{"compound": "Bi2Se3", "system": "sheet", "method": "PBEsol", "computed band-gap energy [eV]": 0.82}